Simulation summary

## α-quartz SiO2 in P3221, Cu on the Si site (CuSi), spin-1 center in the -1 charge state, symmetry close to C2
r2SCAN on HSE06 geometries results
net spin magnetization summed over all Cu sites: 1.08 electrons
net spin magnetization summed over all O sites: 0.89 electrons
net spin magnetization summed over all Si sites: 0.03 electrons

## HfZrO4 (hafnium zirconium oxide) in Pc, Cu on the Hf site (CuHf), polar orthorhombic phase, alternating Hf/Zr (001) layers, charge state +2, S = 3/2, approximately C1 symmetry
PBEsol on HSE06 geometries results
remark: a lower, rearranged state exists
net spin magnetization summed over all Cu sites: 0.02 electrons
net spin magnetization summed over all Hf sites: -0.03 electrons
net spin magnetization summed over all O sites: 3.05 electrons
net spin magnetization summed over all Zr sites: -0.04 electrons

## wurtzite ZnO in P63mc, Cu on Zn's site next to N on O's site, charge +2, spin 1, about Cs symmetry
PBEsol on HSE06 geometries results
net spin magnetization summed over all Cu sites: 0.42 electrons
net spin magnetization summed over all N sites: 0.92 electrons
net spin magnetization summed over all O sites: 0.51 electrons
net spin magnetization summed over all Zn sites: 0.15 electrons